Relaxed structures from a DFT study of Re on Al's site in In3AlAs4 (P-43m)

They can include metastable forms and reference structures, such as a clean host or a free molecule. Learned potentials proposed many of the starting structures, and made any amorphous part.

A periodic cell (Al5As24In18Re, charge +2, net moment 2 μB), relaxed in DD-RSH-CAM:
48
Lattice="-5.9727 -5.9727 5.9727 -5.9727 5.9727 5.9727 -5.9727 0 -11.9455" pbc="T T T"
As -7.358 -1.386 -10.554
In -8.977 0.047 -8.932
As -10.513 -1.432 -7.401
As -7.397 1.441 -7.396
In -8.926 -2.963 -6.008
Al -5.976 0.001 -5.953
In -8.947 2.975 -5.928
As -10.557 -4.577 -4.583
As -7.404 -1.435 -4.533
As -10.511 1.417 -4.544
As -4.542 1.44 -4.536
In -11.978 -2.957 -2.968
In -8.943 0.001 -2.978
In -3.022 -0.04 -3.007
In -11.88 2.974 -2.967
In -5.98 2.983 -2.985
As -10.496 -1.437 -1.439
As -4.561 -1.421 -1.417
As -13.371 1.435 -1.44
As -7.4 1.435 -1.427
As -10.515 4.563 -1.418
In -8.96 -3.001 -0.004
Al -11.927 0.001 -0.015
Al -5.995 0 0.014
In -8.959 2.978 -0.003
As -13.359 -1.421 1.416
As -7.423 -1.44 1.435
As -10.515 1.434 1.424
As -4.552 1.436 1.44
As -7.405 4.563 1.416
In -5.942 -2.957 2.963
In -14.899 -0.04 3.003
In -8.975 -0.001 2.975
In -11.938 2.982 2.979
In -6.038 2.978 2.964
As -10.516 -1.434 4.531
As -13.376 1.44 4.531
As -7.407 1.418 4.54
As -7.363 -4.578 4.582
In -8.973 2.972 5.925
Re -5.979 -5.963 5.978
In -8.994 -2.964 6.005
Al -11.944 0.001 5.951
Al -5.973 0.005 5.971
As -7.408 -1.427 7.399
As -10.525 1.438 7.397
In -8.941 0.048 8.927
As -10.57 -1.375 10.561

A periodic cell (Al5As24In18Re, charge -1, net moment 1 μB), relaxed in DD-RSH-CAM:
48
Lattice="-5.9727 -5.9727 5.9727 -5.9727 5.9727 5.9727 -5.9727 0 -11.9455" pbc="T T T"
As -7.401 1.418 -7.427
In -8.992 -3.029 -5.963
Al -5.978 -0.004 -5.984
In -8.95 2.985 -6.006
As -10.597 -4.652 -4.632
As -7.428 -1.429 -4.565
As -10.527 1.447 -4.558
As -4.541 1.424 -4.545
In -11.926 -3.026 -3.033
In -6.002 -2.981 -2.998
In -8.977 0.008 -3.002
In -2.987 0.001 -2.972
In -11.971 3.008 -3.004
As -16.454 -1.384 -1.454
As -10.531 -1.432 -1.447
As -4.57 -1.438 -1.438
As -13.383 1.43 -1.447
As -7.405 1.422 -1.44
As -10.515 4.54 -1.433
In -8.973 -2.976 -0.008
Al -11.96 -0.001 -0.014
Al -5.981 -0.005 0.002
In -8.969 2.973 -0.007
As -13.369 -1.44 1.423
As -7.41 -1.438 1.435
As -1.473 -1.377 1.431
As -10.534 1.425 1.429
As -4.554 1.427 1.429
As -7.422 4.541 1.419
In -11.938 -2.982 2.986
In -6.006 -3.026 3.015
In -14.953 -0.002 2.953
In -8.965 0.007 2.987
In -3.042 -0.023 3.018
In -5.965 3.005 2.984
As -13.405 1.425 4.529
As -7.41 1.446 4.541
As -7.344 -4.648 4.613
As -4.58 -1.453 4.567
As -10.516 -1.424 4.55
In -8.947 -3.028 5.941
Al -11.965 0.001 5.968
Al -5.983 0.001 5.965
In -8.981 2.991 5.987
Re -5.978 5.854 5.956
As -7.384 -1.456 7.361
As -10.534 1.423 7.407
In -8.919 -0.017 8.903

A periodic cell (Al5As24In18Re, charge +4), relaxed in DD-RSH-CAM:
48
Lattice="-5.9727 -5.9727 5.9727 -5.9727 5.9727 5.9727 -5.9727 0 -11.9455" pbc="T T T"
As -7.29 -1.326 -10.597
In -9.002 0.071 -8.904
As -10.508 -1.452 -7.394
As -7.385 1.426 -7.392
In -8.896 -2.952 -6.006
Al -5.982 -0.005 -5.933
In -8.923 2.942 -5.903
As -10.59 -4.588 -4.61
As -10.525 1.412 -4.555
As -7.392 -1.437 -4.514
As -4.561 1.45 -4.539
In -8.939 0.004 -2.977
In -3.057 -0.04 -3.024
In -6 2.984 -2.994
In -11.997 -2.941 -2.946
In -11.848 2.927 -2.917
As -10.481 -1.439 -1.442
As -4.549 -1.405 -1.389
As -13.376 1.41 -1.419
As -7.406 1.44 -1.427
As -10.523 4.587 -1.421
In -8.966 -3.012 -0.001
Al -11.898 -0.007 -0.017
Al -6.027 -0.012 0.014
In -8.955 2.978 -0.001
As -13.367 -1.399 1.393
As -7.442 -1.445 1.441
As -10.509 1.44 1.421
As -4.552 1.409 1.416
As -7.398 4.595 1.421
In -5.925 -2.942 2.944
In -6.067 2.934 2.911
In -14.87 -0.039 3.022
In -8.981 0.003 2.976
In -11.919 2.981 2.985
As -10.533 -1.432 4.514
As -7.387 1.413 4.547
As -13.363 1.456 4.536
As -7.335 -4.594 4.622
Al -11.942 0.003 5.932
In -8.994 2.932 5.901
Re -5.976 -5.944 5.977
In -9.031 -2.948 6.006
Al -5.965 -0.012 5.964
As -7.403 -1.443 7.38
As -10.536 1.421 7.4
In -8.905 0.068 8.89
As -10.632 -1.314 10.6

A periodic cell (Al5As24In18Re, charge -2, net moment 2 μB), relaxed in DD-RSH-CAM with forces of up to 0.12 eV/Å left:
48
Lattice="-5.9727 -5.9727 5.9727 -5.9727 5.9727 5.9727 -5.9727 0 -11.9455" pbc="T T T"
As -7.429 1.427 -7.426
Al -5.989 0.011 -6.009
In -8.965 3.029 -6.018
In -8.984 -3.041 -5.944
As -10.542 -4.655 -4.569
As -13.342 -1.471 -4.574
As -7.415 -1.417 -4.565
As -10.527 1.465 -4.558
As -4.57 1.454 -4.588
In -11.902 -3.037 -3.011
In -5.988 -2.962 -2.983
In -14.892 -0.055 -3.011
In -8.975 0.024 -3.012
In -3.004 0.04 -3.023
In -11.988 3.02 -2.996
As -10.529 -1.403 -1.437
As -4.541 -1.416 -1.445
As -13.373 1.418 -1.434
As -7.398 1.432 -1.442
As -10.509 4.545 -1.429
In -8.964 -2.94 0.001
Al -11.957 0.007 0.013
Al -5.966 0.004 -0.01
In -8.962 2.983 -0.001
As -13.378 -1.419 1.445
As -7.394 -1.408 1.441
As -1.414 -1.344 1.416
As -10.524 1.436 1.445
As -4.544 1.415 1.429
As -7.409 4.542 1.425
In -11.933 -2.964 2.984
In -6.01 -3.038 3.007
In -3.027 -0.058 3.006
In -14.912 0.042 3.017
In -8.946 0.026 3.01
In -5.927 3.017 2.99
As -7.382 -4.651 4.565
As -4.579 -1.468 4.574
As -10.511 -1.41 4.562
As -13.356 1.459 4.589
As -7.392 1.465 4.557
In -8.938 -3.036 5.933
Al -11.936 0.016 6.006
Al -5.976 -0.004 5.974
In -8.949 3.032 6.013
Re -5.973 5.955 5.967
As -10.488 1.431 7.419
As -10.53 -1.345 10.529

A periodic cell (Al5As24In18Re, charge -4, net moment 2 μB), relaxed in DD-RSH-CAM:
48
Lattice="-5.9727 -5.9727 5.9727 -5.9727 5.9727 5.9727 -5.9727 0 -11.9455" pbc="T T T"
In -8.923 -0.05 -8.893
As -7.268 1.485 -7.535
As -10.449 -1.465 -7.283
Al -5.966 0.02 -6.058
Al -11.941 -0.024 -5.965
In -8.864 2.939 -6.023
In -9.146 -3.136 -5.503
As -11.006 -5.079 -5.075
As -7.362 -1.341 -4.563
As -4.569 1.478 -4.6
As -13.24 -1.491 -4.486
As -10.519 1.464 -4.547
In -11.434 -3.144 -3.19
In -6.034 -2.941 -2.957
In -8.968 0.016 -2.977
In -3.043 0.025 -3.048
In -14.812 -0.066 -2.922
In -11.996 2.949 -2.909
As -10.472 4.618 -1.519
As -4.538 -1.436 -1.422
As -10.537 -1.347 -1.359
As -7.39 1.473 -1.433
As -13.454 1.486 -1.277
In -8.929 -2.906 0.004
Al -5.952 0.028 -0.029
In -9.019 3.023 -0.043
Al -11.996 0.021 0.054
As -7.352 -1.371 1.445
As -4.474 1.381 1.387
As -7.425 4.508 1.429
As -13.466 -1.351 1.489
As -10.545 1.475 1.464
In -15.116 0.417 2.809
In -5.928 2.918 2.932
In -11.968 -2.916 2.954
In -8.968 0.027 2.996
In -5.935 -2.945 3.052
As -7.481 -4.529 4.448
As -4.496 4.429 4.472
As -10.531 -1.396 4.574
As -13.369 1.428 4.607
As -7.405 1.437 4.554
Re -6.334 5.577 5.589
In -8.889 -2.943 5.983
Al -11.959 0.022 6.031
In -9.024 2.913 6.039
As -7.471 4.439 7.433
As -10.52 1.357 7.513

A periodic cell (Al5As24In18Re, charge -3, net moment 3 μB), relaxed in DD-RSH-CAM:
48
Lattice="-5.9727 -5.9727 5.9727 -5.9727 5.9727 5.9727 -5.9727 0 -11.9455" pbc="T T T"
As -7.385 1.389 -7.464
In -8.967 2.962 -6.074
Al -5.963 0.001 -6.024
In -9.005 -3.007 -5.92
As -10.576 -4.622 -4.61
As -7.391 -1.4 -4.564
As -10.536 1.444 -4.564
As -4.552 1.431 -4.579
In -11.88 -3.013 -3.03
In -5.995 -2.969 -2.977
In -14.947 -0.086 -2.968
In -8.984 0.013 -3.013
In -2.966 0.044 -2.982
In -12.042 2.968 -3.001
As -7.4 1.429 -1.453
As -10.523 4.515 -1.461
As -10.544 -1.388 -1.415
As -4.523 -1.448 -1.439
As -13.414 1.398 -1.397
In -8.972 -2.947 -0.007
Al -11.989 -0.002 0.028
Al -5.953 -0.004 -0.04
In -8.971 2.978 -0.01
As -13.414 -1.452 1.424
As -7.397 -1.391 1.402
As -10.541 1.432 1.439
As -4.521 1.396 1.38
As -7.414 4.509 1.442
In -2.988 -0.089 2.948
In -11.945 -2.971 2.963
In -6.051 -3.011 3.012
In -14.966 0.047 2.96
In -8.956 0.015 2.996
In -5.893 2.967 2.984
As -10.549 -1.398 4.546
As -4.572 -1.449 4.548
As -7.402 1.444 4.549
As -7.359 -4.62 4.588
As -13.389 1.434 4.567
As -4.587 4.563 4.576
In -8.933 -3.007 5.896
Al -11.979 0.001 6.008
Al -5.985 -0.022 5.966
Re -5.984 5.935 5.963
In -8.972 2.962 6.053
As -7.393 -1.454 7.382
As -10.552 1.39 7.444
As -7.378 4.558 7.352

A periodic cell (Al5As24In18Re, charge +3, net moment 1 μB), relaxed in DD-RSH-CAM:
48
Lattice="-5.9727 -5.9727 5.9727 -5.9727 5.9727 5.9727 -5.9727 0 -11.9455" pbc="T T T"
As -10.508 -1.448 -7.391
As -7.391 1.427 -7.404
In -8.904 -2.968 -6.009
Al -5.981 -0.003 -5.948
In -8.927 2.963 -5.923
As -10.593 -4.58 -4.59
As -10.508 1.413 -4.557
As -13.273 4.592 -4.592
As -7.4 -1.437 -4.527
As -4.553 1.446 -4.543
In -11.985 -2.946 -2.955
In -8.933 0.005 -2.974
In -3.047 -0.041 -3.017
In -11.856 2.956 -2.955
In -5.988 2.988 -2.994
As -10.491 -1.432 -1.442
As -4.564 -1.411 -1.4
As -13.361 1.421 -1.437
As -7.398 1.444 -1.426
As -10.516 4.578 -1.42
In -8.961 -2.999 -0.002
Al -11.908 0.002 -0.018
Al -6.012 0.002 0.016
In -8.958 2.984 -0.002
As -13.356 -1.408 1.4
As -7.426 -1.437 1.44
As -10.518 1.444 1.421
As -4.565 1.426 1.437
As -7.406 4.583 1.42
In -5.933 -2.948 2.952
In -14.88 -0.042 3.014
In -8.986 0.005 2.97
In -3.024 0.052 3.018
In -11.931 2.986 2.987
In -6.062 2.965 2.952
As -10.523 -1.432 4.525
As -13.368 1.446 4.538
As -7.327 -4.579 4.592
As -7.407 1.414 4.551
As -4.655 4.606 4.6
Al -11.942 0 5.946
In -8.992 2.958 5.919
Re -5.98 -5.955 5.978
In -9.02 -2.966 6.007
Al -5.969 -0.002 5.966
As -7.405 -1.442 7.384
As -10.531 1.422 7.407
In -8.915 0.049 8.917

A periodic cell (Al5As24In18Re, net moment 2 μB), relaxed in DD-RSH-CAM:
48
Lattice="-5.9727 -5.9727 5.9727 -5.9727 5.9727 5.9727 -5.9727 0 -11.9455" pbc="T T T"
As -7.405 1.413 -7.424
In -8.955 -3.022 -5.991
Al -5.978 -0.002 -5.982
In -8.947 2.98 -5.994
As -10.559 -4.627 -4.624
As -7.42 -1.433 -4.566
As -10.525 1.44 -4.561
As -4.545 1.427 -4.544
In -11.939 -3.032 -3.026
In -5.991 -2.985 -3.004
In -8.972 -0.001 -3.002
In -3.012 -0.028 -2.984
In -11.957 3.019 -3.022
As -16.437 -1.37 -1.453
As -10.529 -1.447 -1.456
As -13.361 1.429 -1.463
As -4.577 -1.437 -1.424
As -7.409 1.421 -1.439
As -10.52 4.545 -1.438
In -8.97 -2.986 -0.01
Al -11.942 -0.001 -0.025
Al -5.998 -0.004 0.011
In -8.967 2.979 -0.01
As -7.409 -1.452 1.442
As -13.36 -1.438 1.406
As -1.495 -1.361 1.437
As -10.525 1.423 1.422
As -4.579 1.429 1.444
As -7.416 4.546 1.423
In -11.945 -2.985 2.986
In -5.996 -3.034 3.011
In -14.927 -0.031 2.964
In -8.966 0 2.984
In -3.067 -0.009 3.033
In -5.979 3.017 3.003
As -10.523 -1.427 4.548
As -13.396 1.427 4.524
As -7.414 1.441 4.545
As -7.386 -4.623 4.612
As -4.583 -1.465 4.573
In -8.988 -3.018 5.97
Al -11.963 0.003 5.965
Al -5.985 0.001 5.965
In -8.986 2.986 5.978
Re -5.98 5.88 5.96
As -7.383 -1.466 7.358
As -10.53 1.415 7.408
In -8.898 -0.009 8.893

A periodic cell (Al5As24In18Re), relaxed in DD-RSH-CAM:
48
Lattice="-5.9727 -5.9727 5.9727 -5.9727 5.9727 5.9727 -5.9727 0 -11.9455" pbc="T T T"
As -7.408 1.433 -7.418
In -8.971 -3.004 -5.991
Al -5.984 -0.005 -5.988
In -8.971 2.984 -5.985
As -10.568 -4.604 -4.6
As -7.414 -1.44 -4.565
As -10.52 1.418 -4.554
As -4.547 1.413 -4.551
In -11.944 -3 -3.01
In -8.967 -0.013 -3.001
In -2.999 -0.019 -2.987
In -11.943 2.99 -3.009
In -5.971 2.974 -2.989
As -10.522 -1.441 -1.44
As -4.567 -1.442 -1.436
As -13.374 1.429 -1.447
As -7.409 1.415 -1.44
As -10.52 4.54 -1.436
In -8.969 -3.001 -0.011
Al -11.953 -0.008 -0.014
Al -5.986 -0.007 -0.001
In -8.969 2.969 -0.01
As -13.37 -1.444 1.42
As -7.416 -1.443 1.421
As -1.411 -1.4 1.386
As -10.526 1.415 1.423
As -4.563 1.43 1.432
As -7.417 4.538 1.419
In -5.991 -2.998 2.99
In -14.938 -0.019 2.967
In -8.969 -0.013 2.982
In -3 -0.004 2.982
In -11.964 2.975 2.971
In -5.992 2.993 2.993
As -10.523 -1.438 4.546
As -4.556 -1.438 4.537
As -13.39 1.413 4.531
As -7.417 1.418 4.537
As -7.369 -4.603 4.581
As -4.588 4.581 4.577
In -8.966 -3.006 5.97
Al -11.956 -0.006 5.97
Al -5.985 -0.007 5.966
In -8.969 2.98 5.966
Re -5.987 5.954 5.968
As -7.412 -1.438 7.394
As -10.532 1.431 7.4
In -8.966 -0.001 8.947

A periodic cell (Al5As24In18Re, charge -1, net moment 3 μB), relaxed in DD-RSH-CAM:
48
Lattice="-5.9727 -5.9727 5.9727 -5.9727 5.9727 5.9727 -5.9727 0 -11.9455" pbc="T T T"
As -7.447 1.42 -7.423
In -8.983 -3.064 -5.956
Al -6.011 -0.001 -6.01
In -8.982 3.025 -6.016
As -7.43 -1.437 -4.575
As -4.594 1.446 -4.598
As -10.537 1.453 -4.567
As -10.49 -4.667 -4.512
In -3.058 -0.012 -3.067
In -11.916 -3.056 -3.008
In -5.993 -2.978 -3.001
In -8.983 0.006 -3.02
In -11.985 3.022 -3.012
As -10.536 -1.427 -1.45
As -13.368 1.414 -1.453
As -4.562 -1.431 -1.444
As -7.412 1.418 -1.45
As -10.525 4.535 -1.428
In -8.971 -2.964 -0.009
Al -11.953 -0.001 -0.005
Al -5.987 -0.005 -0.008
Re -0.01 0 -0.009
In -8.969 2.969 -0.01
As -13.375 -1.433 1.426
As -7.403 -1.433 1.436
As -1.459 -1.336 1.444
As -10.525 1.42 1.435
As -4.57 1.414 1.432
As -7.411 4.534 1.411
In -6.017 -3.059 2.993
In -11.945 -2.978 2.985
In -14.878 -0.013 3.046
In -8.954 0.005 3.001
In -3.07 -0.046 3.028
In -5.95 3.02 2.993
As -7.451 -4.667 4.498
As -7.401 1.453 4.55
As -4.595 -1.497 4.576
As -10.512 -1.432 4.558
As -13.348 1.447 4.581
In -8.957 -3.061 5.933
Al -11.93 0.002 5.994
Al -5.984 -0.012 5.966
In -8.952 3.028 5.996
As -7.371 -1.499 7.354
As -10.489 1.422 7.405
In -8.896 -0.047 8.898
As -10.506 -1.339 10.487

A periodic cell (Al5As24In18Re, charge -1, net moment 5 μB), relaxed in DD-RSH-CAM:
48
Lattice="-5.9727 -5.9727 5.9727 -5.9727 5.9727 5.9727 -5.9727 0 -11.9455" pbc="T T T"
As -7.402 1.395 -7.438
In -8.965 -2.996 -5.958
Al -5.974 -0.004 -6.007
In -8.957 2.958 -6.019
As -7.393 -1.417 -4.564
As -10.528 1.428 -4.556
As -4.566 1.437 -4.58
As -10.482 -4.522 -4.5
In -11.932 -2.989 -2.987
In -5.985 -2.979 -2.988
In -8.978 -0.007 -3.012
In -3.012 0.009 -3.022
In -11.99 2.955 -2.982
As -7.413 1.429 -1.458
As -10.536 -1.405 -1.42
As -4.536 -1.442 -1.438
As -13.393 1.395 -1.409
As -10.526 4.521 -1.449
In -8.969 -2.967 -0.01
Al -11.962 -0.003 0.024
Al -5.979 -0.002 -0.04
Re -0.012 0.001 -0.006
In -8.97 2.973 -0.01
As -13.402 -1.444 1.422
As -7.403 -1.406 1.402
As -10.525 1.429 1.44
As -4.544 1.395 1.392
As -7.413 4.518 1.432
In -11.952 -2.979 2.971
In -6.004 -2.987 2.968
In -3.018 -0.051 2.979
In -14.925 0.009 3.003
In -8.961 -0.007 2.994
In -5.946 2.956 2.965
As -7.453 -4.522 4.481
As -10.545 -1.416 4.548
As -7.409 1.428 4.538
As -4.525 4.497 4.504
As -4.569 -1.451 4.552
As -13.371 1.436 4.564
In -8.972 -2.997 5.938
Al -11.966 -0.005 5.992
Al -5.984 -0.011 5.965
In -8.981 2.957 5.999
As -7.397 -1.451 7.378
As -10.536 1.395 7.42
As -7.443 4.492 7.427
In -8.948 -0.05 8.947

A periodic cell (Al5As24In18Re, charge +1, net moment 3 μB), relaxed in DD-RSH-CAM:
48
Lattice="-5.9727 -5.9727 5.9727 -5.9727 5.9727 5.9727 -5.9727 0 -11.9455" pbc="T T T"
As -10.547 -1.455 -7.368
As -7.396 1.422 -7.415
In -8.924 -2.994 -6.008
Al -5.966 0.005 -5.97
In -8.92 2.986 -5.967
As -10.539 -4.605 -4.621
As -7.404 -1.428 -4.556
As -10.509 1.45 -4.561
As -4.537 1.439 -4.541
In -14.841 0.023 -3.067
In -11.952 -3.012 -3.011
In -5.973 -2.982 -3.001
In -8.957 0.007 -2.999
In -3.014 -0.026 -2.989
In -11.911 3.029 -3.014
As -16.405 -1.356 -1.463
As -10.51 -1.445 -1.461
As -13.342 1.447 -1.47
As -4.572 -1.419 -1.42
As -7.401 1.429 -1.436
As -10.504 4.563 -1.432
In -8.959 -2.984 -0.007
Al -11.919 0.01 -0.031
Al -5.996 0.005 0.02
In -8.954 2.985 -0.007
As -13.341 -1.418 1.406
As -10.509 1.431 1.423
As -7.407 4.566 1.421
As -7.406 -1.451 1.451
As -1.501 -1.343 1.451
As -4.574 1.445 1.453
In -11.941 -2.981 2.987
In -5.962 -3.015 3
In -14.901 -0.029 2.975
In -8.958 0.007 2.986
In -6 3.026 2.995
In -3.071 0.024 3.052
As -10.516 -1.421 4.544
As -13.381 1.441 4.526
As -7.403 1.451 4.547
As -7.385 -4.6 4.617
In -8.996 -2.988 5.993
Al -11.95 0.012 5.959
Al -5.971 0.018 5.966
In -8.984 2.993 5.954
Re -5.968 5.881 5.96
As -7.367 -1.454 7.355
As -10.513 1.426 7.405

A periodic cell (Al5As24In18Re, charge +1, net moment 1 μB), relaxed in DD-RSH-CAM with forces of up to 0.12 eV/Å left:
48
Lattice="-5.9727 -5.9727 5.9727 -5.9727 5.9727 5.9727 -5.9727 0 -11.9455" pbc="T T T"
As -7.393 1.444 -7.413
In -8.938 -2.984 -6.004
Al -5.972 0.009 -5.975
In -8.951 2.989 -5.961
As -10.558 -4.587 -4.601
As -7.401 -1.428 -4.559
As -10.504 1.42 -4.553
As -4.537 1.434 -4.543
In -11.943 -2.978 -2.992
In -8.947 -0.003 -2.992
In -3.007 -0.032 -2.998
In -11.905 2.993 -3
As -10.502 -1.431 -1.438
As -4.562 -1.427 -1.424
As -13.359 1.438 -1.448
As -7.399 1.432 -1.435
As -10.514 4.559 -1.431
In -8.957 -2.993 -0.008
Al -11.928 0.006 -0.017
Al -5.986 0.007 0.006
Re -0.005 -0.002 0
In -8.956 2.985 -0.008
As -13.351 -1.428 1.412
As -7.41 -1.433 1.424
As -10.511 1.432 1.422
As -4.555 1.441 1.437
As -7.4 4.558 1.418
In -11.938 -2.986 2.99
In -5.968 -2.977 2.976
In -14.907 -0.033 2.983
In -8.965 -0.004 2.978
In -2.995 0.029 2.993
In -11.947 2.986 2.968
In -6.005 2.998 2.989
As -10.513 -1.427 4.545
As -4.54 -1.433 4.536
As -13.376 1.434 4.527
As -7.407 1.421 4.538
As -7.353 -4.587 4.585
As -4.593 4.589 4.59
In -8.964 2.984 5.945
In -8.974 -2.985 5.987
Al -11.944 0.008 5.961
Al -5.971 0.003 5.967
As -7.403 -1.432 7.398
As -10.522 1.44 7.401
As -7.357 4.578 7.352
In -8.946 0.029 8.94

A periodic cell (Al5As24In18Re, charge -1, net moment 5 μB), relaxed in HSE06:
48
Lattice="-5.9727 -5.9727 5.9727 -5.9727 5.9727 5.9727 -5.9727 0 -11.9455" pbc="T T T"
As -7.405 1.399 -7.443
In -8.964 -2.99 -5.958
Al -5.976 -0.003 -6.003
In -8.956 2.958 -6.015
As -10.531 1.434 -4.556
As -4.559 1.432 -4.571
As -10.491 -4.52 -4.512
As -7.392 -1.419 -4.55
In -11.932 -2.985 -2.986
In -5.98 -2.985 -2.986
In -8.977 -0.001 -3.01
In -3.002 0.01 -3.011
In -11.986 2.957 -2.978
In -5.984 2.988 -3.004
As -7.412 1.425 -1.455
As -10.525 -1.408 -1.422
As -4.537 -1.44 -1.442
As -13.405 1.399 -1.417
As -10.52 4.522 -1.445
In -8.969 -2.976 -0.009
Al -11.966 -0.003 0.015
Al -5.975 -0.002 -0.031
Re -0.013 0.002 -0.005
In -8.97 2.97 -0.01
As -13.402 -1.443 1.425
As -7.414 -1.409 1.405
As -10.525 1.426 1.437
As -4.533 1.4 1.4
As -7.418 4.52 1.428
In -6.004 -2.984 2.967
In -3.006 -0.057 2.973
In -14.935 0.01 2.993
In -8.962 0 2.992
In -5.95 2.958 2.961
As -7.443 -4.521 4.492
As -4.566 -1.454 4.547
As -10.545 -1.418 4.534
As -7.406 1.433 4.538
As -4.535 4.496 4.515
As -13.378 1.432 4.555
In -8.973 -2.991 5.937
Al -11.964 -0.003 5.988
Al -5.984 -0.016 5.966
In -8.982 2.957 5.994
As -7.4 -1.456 7.382
As -10.533 1.398 7.425
As -7.433 4.491 7.416
In -8.959 -0.056 8.954
